Calculated properties

Calculations on tetragonal UCu4Al8 (I4/mmm) with r2SCAN meta-GGA yield a D_calc of 6.00 g/cm3. As measured, it has a density of 6 g/cm³ (CeMn4Al8 type, X-ray). Calculations on monoclinic ZnV2O4 (Cm) with r2SCAN+U shifted to the HSE06 gap yield a direct optical absorption onset E_onset at 1 μm⁻¹ of 2.97 eV, a computed E_onset − Eg of 0.20 eV, a direct optical absorption onset E_onset at 10 μm⁻¹ of 3.17 eV, a linear absorption coefficient (direct transitions, 589 nm) of 0.00 per μm and an ideal PCE at 0.5 μm absorber thickness (direct transitions only) of 4.8 %.